Simulation summary

## Sc2NbRu5B2 (P4/mbm, tetragonal)
r2SCAN meta-GGA results
permittivity at 633 nm (ε1): 16
permittivity at 633 nm (ε2): 20

## francisite-type BiCu3O2(SeO3)2I
r2SCAN+rVV10 results
calculated least direct gap slope with log volume: -0.22 eV
log moment slope with log volume: 0.07
hydrostatic bulk modulus: 60.8 GPa

## PbPaUS6 (P-31c, trigonal)
r2SCAN+rVV10 results
energy above hull: 63 meV/atom
cohesive energy: 5.22 eV/atom
density: 5.85 g/cm³
formation energy with spin-orbit coupling: -1.380 eV/atom

## ScGa2MoO6 (C2/c, monoclinic)
r2SCAN+U results
nearest neighbours (Ga–O): 1.82 Å
nearest neighbours (Sc–O): 2.02 Å
nearest neighbours (Mo–O): 2.12 Å

## SrIn2N2 (P63/mmc)
r2SCAN meta-GGA results
elastic constant (C11): 192 GPa
elastic constant (C12): 52.0 GPa
elastic constant (C13): 43.4 GPa
elastic constant (C33): 229 GPa
elastic constant (C44): 48.1 GPa

## Ni2Mn3W(PO4)6 (P1, triclinic)
HSE06 hybrid DFT results
calculated least direct gap: 1.51 eV
calculated band gap with spin-orbit coupling: 1.49 eV

## Mg3Rh2Si (Fd-3m, cubic)
r2SCAN meta-GGA results
unscreened plasma energy of free electrons: 2.63 eV
lowest plasmon: 16.65 eV
sunlight absorbed by an opaque piece: 43 %
daylight through a 10 nm film: 23 %
mean interband ε2 from 800 to 2500 nm: 31

## C7H13N5 (P-1, triclinic)
HSE06 hybrid DFT results
calculated least direct gap: 6.95 eV
calculated band gap with spin-orbit coupling: 6.90 eV

## C8H13NO2 (P21, monoclinic)
r2SCAN+rVV10 results
elastic constant (C11): 24.3 GPa
elastic constant (C12): 5.0 GPa
elastic constant (C13): 8.4 GPa
elastic constant (C22): 25.0 GPa
elastic constant (C23): 6.7 GPa
elastic constant (C33): 13.6 GPa

## Fe2Ni9Ag (P4/mmm, tetragonal)
r2SCAN meta-GGA results
site moments (Fe): 3.15 μB

## LaPt2Zn4 (P42/mnm, tetragonal)
r2SCAN meta-GGA results
calculated band gap with spin-orbit coupling: 0.00 eV

## Na5CuO2S (P4/mmm, tetragonal)
r2SCAN shifted to the HSE06 gap results
onset of direct absorption at 1 per μm: 3.69 eV
calculated onset above band gap: 0.56 eV
onset of direct absorption at 10 per μm: 4.69 eV
direct absorption at 589 nm: 0.00 per μm
efficiency of an ideal solar cell 0.5 μm thick by direct absorption: 0.7 %

## CaMgAuGa (Amm2, orthorhombic)
r2SCAN meta-GGA results
unscreened plasma energy of free electrons: 4.28 eV
least unscreened plasma energy over polarisations: 3.77 eV
lowest plasmon: 11.32 eV
plasmonic quality −ε1/ε2 at 633 nm: 0.07
sunlight absorbed by an opaque piece: 37 %
daylight through a 10 nm film: 24 %

## SrZrTeO6 (P-31c, trigonal)
r2SCAN + spin-orbit coupling results
valence spin splitting: 0.00 meV
valence spin splitting coefficient α: 0.00 eV Å
conduction spin splitting: 0.00 meV
conduction spin splitting coefficient α: 0.00 eV Å

## C4H3O2N2I (P21)
r2SCAN+rVV10 results
elastic constant (C44): 7.5 GPa
elastic constant (C55): 3.7 GPa
elastic constant (C66): 20.1 GPa
elastic constant (C15): 0.1 GPa
elastic constant (C25): 1.6 GPa
elastic constant (C35): 0.7 GPa

## Mg3Ni3PtO8 (R-3m)
r2SCAN+U results
hole mass (in the ab plane): 1.9 m_e

## ordered Hf0.5Ti0.5NiGe2 (P4mm, tetragonal)
r2SCAN meta-GGA results
site moments (Hf): 0.04 μB
site moments (Ti): 0.17 μB
site moments (Ni): 0.45 μB

## LiMgInMo3O12 (P-1, triclinic)
r2SCAN meta-GGA results
r2SCAN gap without the coupling: 3.73 eV

## GdTbAg2Se4 (Cmm2, orthorhombic)
r2SCAN meta-GGA results
distance to the next valence band of its spin: 0.36 eV

## LiGaBr3 (P21/m, monoclinic)
r2SCAN+rVV10 results
electron density of states mass: 1.6 m_e
effective density of conduction states at 300 K: 5.2e+19 per cm³
distance to the next conduction band: 0.24 eV
hole mass: 3.5 m_e
hole density of states mass: 6.2 m_e
effective density of valence states at 300 K: 3.9e+20 per cm³

## Y2Ni2Au (P4/mbm, tetragonal)
r2SCAN meta-GGA results
plasma frequency: 4.19 eV
rms Fermi velocity: 4.18 ×10⁵ m/s
resistivity times mean free path: 12.6 ×10⁻¹⁶ Ω m²
lowest plasma frequency: 4.06 eV
highest plasma frequency: 4.44 eV
resistivity times mean free path along best axis: 11.3 ×10⁻¹⁶ Ω m²

## YMg4Cu (Cmmm, orthorhombic)
r2SCAN meta-GGA results
nearest neighbours (Mg–Cu): 2.66 Å
nearest neighbours (Y–Cu): 2.93 Å
nearest neighbours (Mg–Mg): 3.05 Å

## TlCoZrS3 (P21/m, monoclinic)
r2SCAN meta-GGA results
energy above hull: 0.0 meV/atom
cohesive energy: 4.70 eV/atom
density: 5.52 g/cm³
formation energy with spin-orbit coupling: -1.110 eV/atom

## Sr2CdBr6 (P-3, trigonal)
r2SCAN+rVV10 results
hole mass (in the ab plane): 3.7 m_e
hole mass (along c): 2.2 m_e

## Y2Zn5In (Cmcm, orthorhombic)
r2SCAN meta-GGA results
nearest neighbours (Zn–Zn): 2.49 Å
nearest neighbours (Zn–In): 2.61 Å
nearest neighbours (Y–Zn): 3.04 Å

## SrCa2PuO6 (R3, rhombohedral)
r2SCAN meta-GGA results
electron density of states mass: 23 m_e
effective density of conduction states at 300 K: 2.8e+21 per cm³
distance to the next conduction band of its spin: 0.00 eV
distance to the conduction bottom of the other spin: 0.63 eV
hole mass: 31 m_e
hole density of states mass: 18 m_e

## La5Y2In4 (P2/m, monoclinic)
r2SCAN meta-GGA results
formation energy: -0.44 eV per atom

## HfRu2RhB (P4/mmm, tetragonal)
r2SCAN meta-GGA results
states at Fermi level with spin-orbit coupling: 0.33 per eV per atom
cohesive energy with spin-orbit coupling: 6.56 eV/atom

## PbTiO4 (I41md, tetragonal)
HSE06 hybrid DFT results
calculated band gap: 2.52 eV

## Pd6AuGa2 (Fmmm)
r2SCAN meta-GGA results
interband ε2 (3 eV): 9.3
interband ε2 (5 eV): 5.7

## KScBr4 (C2/c, monoclinic)
r2SCAN+rVV10 results
energy above hull: 43 meV/atom
cohesive energy: 3.78 eV/atom
density: 3.44 g/cm³

## Fe2CoNi8 (C2/m, monoclinic)
r2SCAN meta-GGA results
electrons per atom (filled shells, Fe 3d): 6.6
band centre from the Fermi level (filled shells, Fe 3d): -3.44 eV
electrons per atom (filled shells, Co 3d): 7.8
band centre from the Fermi level (filled shells, Co 3d): -2.68 eV
electrons per atom (filled shells, Ni 3d): 8.8
band centre from the Fermi level (filled shells, Ni 3d): -2.30 eV